DFT-HSE06 run on anatase TiO2, Fe-for-Ti substitution (Fe_Ti), total spin moment of 4 μB in the +2 charge state and 3 μB in the +1 charge state (remark: the same atoms are lower as another defect; the spin is unsure; the host itself traps this carrier about as well) finished: transition level above valence band (+2/+1) = 0.74 eV, transition level below conduction band (+2/+1) = 2.94 eV
DD-r²SCAN run on monoclinic ZrO2 (space group #14), Fe-for-Zr substitution (Fe_Zr), total spin moment of 4 μB in the 0 charge state and 5 μB in the -1 charge state (remark: the spin is unsure) finished: transition level above valence band (0/-1) = 0.99 eV, transition level below conduction band (0/-1) = 5.02 eV